## Fe₄Pd₅ (space group #139), (110)-oriented surface, 11.3 Å slab
GAM results
density of states within about 0.2 eV of the Fermi level: 0.965 states/eV per atom
spin polarisation near the Fermi level: -73.26 %
largest spin moment on one atom: 3.264 μB

## AlFe₃Ga (space group #166), (101̄1)-oriented surface, 16.7 Å slab
PBEsol results
density of states within about 0.2 eV of the Fermi level: 0.755 states/eV per atom
spin polarisation near the Fermi level: -30.35 %
largest spin moment on one atom: 2.192 μB

## NTiV (space group #156)
optB88-vdW results
density of states within about 0.2 eV of the Fermi level: 0.415 states/eV per atom
mean Fermi velocity: 2.210 10⁵ m/s

## MgInAl (space group P4/nmm), (100) surface, 7.7 Å film
r2SCAN+rVV10 results
remark: doubtful
density of states within about 0.2 eV of the Fermi level: 0.489 states/eV per atom

## AlMgY₄Zn₂ (space group #166), (101̄0)-oriented surface, 4.4 Å slab
HSEsol results
density of states within about 0.2 eV of the Fermi level: 0.874 states/eV per atom

## AgScY₂ (space group #123)
HSE06 results
density of states within about 0.2 eV of the Fermi level: 1.141 states/eV per atom
mean Fermi velocity: 2.727 10⁵ m/s

## ZrTiMoPd (space group F-43m)
PBEsol results
density of states within about 0.2 eV of the Fermi level: 0.487 states/eV per atom
mean Fermi velocity: 3.662 10⁵ m/s
shear modulus (Hill average): 69.77 GPa
Young's modulus (Hill average): 184.7 GPa
elastic constant C11: 278.8 GPa
elastic constant C12: 122.5 GPa

## LaPt (space group #63)
r2SCAN results
density of states within about 0.2 eV of the Fermi level: 0.742 states/eV per atom
mean Fermi velocity: 5.448 10⁵ m/s

## MnTa₄ (space group #87), (110)-oriented surface, 15.3 Å slab
r2SCAN results
density of states within about 0.2 eV of the Fermi level: 0.792 states/eV per atom

## Pt₅Ru (space group #123), (110)-oriented surface, 5.8 Å slab
HSEsol results
remark: doubtful
density of states within about 0.2 eV of the Fermi level: 0.889 states/eV per atom

## AgZn₄ (space group #12)
r2SCAN results
density of states within about 0.2 eV of the Fermi level: 0.262 states/eV per atom

## Ba₂Rh (space group #164), (101̄0)-oriented surface, 15.4 Å slab
LDA results
density of states within about 0.2 eV of the Fermi level: 0.622 states/eV per atom

## iron monoaluminide (space group #74), (001)-oriented surface, 4.1 Å slab
HSE06 results
remark: doubtful: the cells may be in different spin or electronic states, so their differences needn't come from the stated change
density of states within about 0.2 eV of the Fermi level: 0.180 states/eV per atom
spin polarisation near the Fermi level: 17.59 %
largest spin moment on one atom: 3.017 μB

## Mg4CuZn, (100) film, about 13 Å thick, with In for the outermost Mg
r2SCAN results
density of states within about 0.2 eV of the Fermi level: 0.359 states/eV per atom

## CoPt₂Zr (space group #139), (100)-oriented surface, 7.8 Å slab
r2SCAN results
density of states within about 0.2 eV of the Fermi level: 0.674 states/eV per atom
spin polarisation near the Fermi level: -25.19 %
largest spin moment on one atom: 2.120 μB

## GaRhV₂ (space group #139), (100)-oriented surface, 10.3 Å slab
rev-vdW-DF2 results
density of states within about 0.2 eV of the Fermi level: 1.027 states/eV per atom

## TiNbMnRu, (110) film, about 9 Å thick, with Ni for the outermost Mn
r2SCAN results
density of states within about 0.2 eV of the Fermi level: 0.557 states/eV per atom

## La2PtGa (space group P21/m), (100) surface, 17.1 Å film
PBEsol results
density of states within about 0.2 eV of the Fermi level: 1.058 states/eV per atom

## GeIn₅, film with its surfaces parallel to the (010) planes, ~8 Å thick
SG4 results
density of states within about 0.2 eV of the Fermi level: 0.473 states/eV per atom

## tungsten diarsenide (space group #36), (110)-oriented surface, 12.6 Å slab
vdW-DF2 results
density of states within about 0.2 eV of the Fermi level: 0.500 states/eV per atom

## CaPd4Ga2Al (space group R-3m), (10-10) surface, 5.0 Å film
AM05 results
remark: doubtful
density of states within about 0.2 eV of the Fermi level: 0.405 states/eV per atom

## Ag₉Cu (space group #123), (110)-oriented surface, 4.1 Å slab
LDA results
remark: doubtful
density of states within about 0.2 eV of the Fermi level: 0.257 states/eV per atom

## GaMg₈ (space group #139), (001)-oriented surface, 8.8 Å slab
PBEsol results
remark: doubtful
density of states within about 0.2 eV of the Fermi level: 0.496 states/eV per atom

## AuBaSc (space group #129), (101)-oriented surface, 12.1 Å slab
HSE03+SOC results
density of states within about 0.2 eV of the Fermi level: 1.066 states/eV per atom

## Au₄Zn (space group #166), (101̄1)-oriented surface, 10.0 Å slab
HSE12s results
density of states within about 0.2 eV of the Fermi level: 0.298 states/eV per atom

## RhSrZn, film with its surfaces parallel to the (100) planes, thickness: approx. 9 Å, indexing: ordered cell, substitution: Cu for outermost Rh
PBEsol results
remark: doubtful
density of states within about 0.2 eV of the Fermi level: 0.635 states/eV per atom

## BaGaPd (space group #198), (001)-oriented surface, 10.2 Å slab
r2SCAN+SOC results
density of states within about 0.2 eV of the Fermi level: 0.495 states/eV per atom

## Ni₂PdSn₄ (space group #166)
GAM results
density of states within about 0.2 eV of the Fermi level: 0.353 states/eV per atom

## Au₃Ba₂ (space group #166), (101̄1)-oriented surface, 12.2 Å slab
r2SCAN+SOC results
density of states within about 0.2 eV of the Fermi level: 0.604 states/eV per atom

## Ca₃Ga₃Ge₂Pd (space group #189), (101̄0)-oriented surface, 17.9 Å slab
r2SCAN+SOC results
density of states within about 0.2 eV of the Fermi level: 0.435 states/eV per atom

## Co₂NiPd₂ (space group #160), (112̄0)-oriented surface, 7.8 Å slab
HSE12s results
remark: doubtful: the run may have ended in a false, metastable or unconverged electronic or spin state
density of states within about 0.2 eV of the Fermi level: 0.256 states/eV per atom
spin polarisation near the Fermi level: 0.11 %
largest spin moment on one atom: 2.463 μB

## CCrNNb (space group #160), (112̄0)-oriented surface, 6.1 Å slab
HSE12s results
remark: doubtful: the run may have ended in a false, metastable or unconverged electronic or spin state
density of states within about 0.2 eV of the Fermi level: 0.215 states/eV per atom
spin polarisation near the Fermi level: 0.85 %
largest spin moment on one atom: 2.427 μB